| Formula | Space group | System | Method | Remark | Result |
|---|---|---|---|---|---|
| Ga$_{2}$BiP | I$\bar{4}$2d | H$_{\mathrm{i}}$ center | r²SCAN+rVV10 | may include the filling of a band | H binding energy (one added atom) -1.39 eV |
| CaBi2Se4 | R-3m | (0001) surface | HSE06, as a correction to r²SCAN+rVV10 | - | HSE06 ionisation potential (IP) for the lowest-energy facet 5.92 eV; HSE06 electron affinity 4.60 eV |